DFT results

- solid C2H8Br2Si2 (SMILES Br[SiH2]CC[SiH2]Br), Pbca molecular crystal, 4 f.u. per primitive cell: rev-vdW-DF2 (remark: this method missed its lab check on differences between like compounds) ΔZPVE (solid → vapor) -2.3 kJ/mol
- solid Ru(C5H5)2, molecular crystal, space group Pnma, 4 formula units per primitive cell: rev-vdW-DF2 (remark: this method missed its lab check on differences between like compounds) ΔZPVE (solid → vapor) -4.1 kJ/mol
- solid C3H6Cl6Si3 (SMILES Cl[Si]1(Cl)C[Si](Cl)(Cl)C[Si](Cl)(Cl)C1), molecular solid, space group: P-1, formula units per primitive cell: 2: rev-vdW-DF2 (remark: this method missed its lab check on differences between like compounds) ΔZPVE (solid → vapor) -2.1 kJ/mol
- the sublimation 2 Sn(Me)3(OH)(s) → Sn2C6H20O2(g), chain structure, space group P21, an ordered model of a disordered crystal: rev-vdW-DF2 (remark: this method missed its lab check on differences between like compounds) ΔZPVE (solid → vapor) -9.9 kJ/mol